DFT results

Task: estimate the DFT-r2SCAN result for B on Be's site next to F on O's site in wurtzite BeO [P63mc] (charge 0).
Answer: mean Bader charge per atom for 2 O atoms lying 3.4 Å from the defect center -1.72 e, mean Bader charge per atom for 2 O atoms lying 3.7 Å from the defect center -1.72 e, net Bader charge of one oxygen atom located 3.9 Å from the centre of the defect -1.74 e, net Bader charge of one oxygen atom located 4.5 Å from the centre of the defect -1.72 e and net Bader charge of one beryllium atom located 5.3 Å from the centre of the defect 1.72 e

Q: What does DFT-r2SCAN give for La on Zr's site next to a vacancy of O in HfZrO4 [Pc] (polar orthorhombic phase, Hf and Zr in alternate (001) planes, charge -3, on the O site with 2 Zr at 2.04 to 2.16 Å and 1 Hf at 2.13 Å) (remark: the vacancy's electrons may be shared out unevenly)?
A: The mean Bader charge per atom for 2 O atoms lying 3.0 Å from the defect center is -1.35 e, the net Bader charge of one oxygen atom located 3.1 Å from the centre of the defect is -1.35 e, the net Bader charge of one oxygen atom located 3.3 Å from the centre of the defect is -1.37 e, the net Bader charge of one hafnium atom located 3.3 Å from the centre of the defect is 2.53 e, the net Bader charge of one hafnium atom located 3.4 Å from the centre of the defect is 2.50 e and the net Bader charge of one oxygen atom located 3.4 Å from the centre of the defect is -1.33 e.

Task: estimate the DFT-r2SCAN result for the Al$_{Ge}$–Y$_{Ge}$ complex in alpha-quartz GeO$_2$ [No. 152] (charge 0).
Answer: net Bader charge of one oxygen atom located 3.1 Å from the centre of the defect -1.43 e, net Bader charge of one oxygen atom located 3.2 Å from the centre of the defect -1.43 e, partial charge q from Bader analysis of one O atom 3.8 Å away from the defect center, the lower in signed value of 2 types there -1.41 e, q$_{Bader}$(O) for one atom 3.8 Å from the defect center (higher of 2 distinct values at this distance) -1.26 e, partial charge q from Bader analysis of one O atom 3.9 Å away from the defect center, the lower in signed value of 2 types there -1.31 e and q$_{Bader}$(O) for one atom 3.9 Å from the defect center (higher of 2 distinct values at this distance) -1.24 e

Q: What does DFT-r2SCAN give for an extra O atom in amorphous Ni50Ta50 (in one cell, at the most stable site, with nearby atoms Ta 2.06, Ta 2.10, Ta 2.18, Ta 2.20, Ta 2.31 Å away) (remark: a most stable site has a host atom moved to another place, and a lower one may have been missed; a learned potential made the glass)?
A: The partial charge on oxygen from Bader analysis is -1.35 e, the approximate partial volume of O is 3.9 Å³ and the largest displacement magnitude among host atoms (on Ni) is 4.26 Å.

Task: estimate the DFT-r2SCAN result for the O$_{N}$–Y$_{Al}$ complex in wurtzite AlN [No. 186] (charge +1, atom: O with 3 Al at 1.89 to 1.92 Å and 1 Y at 2.19 Å, part of the defect).
Answer: ground-state q$_{Bader}$(O) -1.68 e

Q: What does r²SCAN on r²SCAN+rVV10 geometries give for a surface O atom (bonded to H and Si, and to Al of the adsorbate; 0.1 Å above the adsorbate-free surface's top heavy atom) beside intact adsorbed Al(NEt2)3 on α-cristobalite SiO2(101) with 4.9 single silanols per nm² (coverage 0.61 per nm²) (remark: at best metastable, as a reacted form is lower)?
A: The Bader atomic charge q(O) in the electronic ground state is -1.53 e and the q$_{Bader}$(O) with the core hole (hole charge included) is -0.98 e.

Task: estimate the r²SCAN on r²SCAN+rVV10 geometries result for an O atom (bonded to H and C, and to Ti of the surface; donating an H bond to F) of intact adsorbed iPrOH on fluorinated anatase TiO2(101), with 5.2 terminal F and 5.2 bridging F per nm² (coverage 0.86 per nm²).
Answer: Bader atomic charge q(O) in the electronic ground state -1.17 e, q$_{Bader}$(O) with the core hole (hole charge included) -0.84 e and Bader electrons gained by the adsorbate upon core-hole creation (overestimates the charge transfer) 0.20

Q: What does DFT-r2SCAN give for an O atom (bonded to 3 Hf at 1.97 to 2.28 Å; 2.5 Å from the defect's centre; 4.2 Å into the amorphous HfO2 from the electrode's outer plane) at an O vacancy (2.2 Å into the amorphous HfO2 from the electrode's outer plane) in a stack of amorphous HfO$_2$ film with TiN(001) top and bottom electrodes (remark: one small model of the interface; the stack has a lower, rebuilt form; includes a wider rearrangement of the stack; atoms move off their sites)?
A: The net atomic charge of O from Bader analysis of the ground state is -1.34 e and the electron gain on the core-hole atom in bands within about 1 eV of the Fermi level is 0.00.

Q: What does DFT-r2SCAN give for the Na$_{Sr}$–H$_{i}$ complex in antiferrodistortive SrTiO$_3$ (charge 0, atom: O with 1 H at 0.97 Å, 2 Ti at 2.11 Å and 3 Sr at 2.75 to 3.08 Å, 1.0 Å from the defect)?
A: The ground-state q$_{Bader}$(O) is -1.33 e and the change in O Bader charge relative to the perfect crystal is -0.02 e.

Task: estimate the r²SCAN on r²SCAN+rVV10 geometries result for a surface O atom (bonded to 3 Al, and to Ga of the adsorbate; 0.1 Å below the adsorbate-free surface's top heavy atom; one of 3 alike) beside intact adsorbed GaCl3 on bare, unpassivated (0001) surface of the α polymorph of Al$_2$O$_3$ (coverage 0.73 per nm²).
Answer: Bader atomic charge q(O) in the electronic ground state -1.58 e and q$_{Bader}$(O) with the core hole (hole charge included) -0.93 e

Q: What does DFT-r2SCAN give for the Al$_{La}$–H$_{i}$ complex in hexagonal La$_2$O$_3$ [No. 164] (charge +1, atom: O with 1 H at 0.98 Å and 5 La at 2.60 to 2.82 Å, 1.0 Å from the defect)?
A: The ground-state q$_{Bader}$(O) is -1.41 e and the change in O Bader charge relative to the perfect crystal is 0.03 e.

Q: What does r²SCAN on r²SCAN+rVV10 geometries give for an O atom (in MoO2; bonded to Mo, and to Hf of the surface) of the adsorbed product of the step O-H* + O-MoO2Cl* → (O)2MoO2* + HCl (earlier: MoO2Cl2 binds at O-H and loses Cl as HCl) on hydroxylated monoclinic HfO2(-111), with 2.3 terminal OH and 2.3 bridging OH per nm² (coverage 0.76 per nm²) (remark: the product may have lower forms)?
A: The Bader atomic charge q(O) in the electronic ground state is -1.09 e, the q$_{Bader}$(O) with the core hole (hole charge included) is -0.69 e and the Bader electrons gained by the adsorbate upon core-hole creation (overestimates the charge transfer) is 0.46.

Task: estimate the DFT-r2SCAN result for the Hf$_{Zr}$–H$_{i}$ complex in monoclinic ZrO$_2$ [No. 14] (charge -1).
Answer: net Bader charge of one oxygen atom located 0.6 Å from the centre of the defect -1.34 e, mean Bader charge per atom for 2 Zr atoms lying 2.0 Å from the defect center 2.58 e, net Bader charge of one oxygen atom located 2.2 Å from the centre of the defect -1.29 e, net Bader charge of one oxygen atom located 2.3 Å from the centre of the defect -1.36 e, net Bader charge of one oxygen atom located 2.4 Å from the centre of the defect -1.35 e and net Bader charge of one zirconium atom located 2.6 Å from the centre of the defect 2.65 e

Q: What does DFT-r2SCAN give for the Be$_{Ga}$–H$_{i}$ complex in beta-Ga$_2$O$_3$ (charge 0, on the Ga site with 4 O at 1.84 to 1.87 Å)?
A: The net Bader charge of one oxygen atom located 1.1 Å from the centre of the defect is -1.36 e, the net Bader charge of one oxygen atom located 1.9 Å from the centre of the defect is -1.43 e, the mean Bader charge per atom for 2 O atoms lying 2.3 Å from the defect center is -1.41 e, the mean Bader charge per atom for 2 O atoms lying 2.7 Å from the defect center is -1.31 e, the net Bader charge of one gallium atom located 2.8 Å from the centre of the defect is 1.99 e and the mean Bader charge per atom for 2 Ga atoms lying 2.9 Å from the defect center is 1.99 e.

Task: estimate the DFT-r2SCAN result for an O atom (bonded to 2 Ti at 1.94 to 2.07 Å and 1 Zr at 2.01 Å; 2.7 Å from the defect's centre; 1.7 Å into the monoclinic ZrO2(010) from the electrode's outer plane) at F on O's site (2.0 Å into the monoclinic ZrO2(010) from the electrode's outer plane) in a stack of monoclinic ZrO2(010) between TiN(001) electrodes with 5.5 more O per nm² (remark: one small model of the interface).
Answer: net atomic charge of O from Bader analysis of the ground state -1.18 e and electron gain on the core-hole atom in bands within about 1 eV of the Fermi level 0.00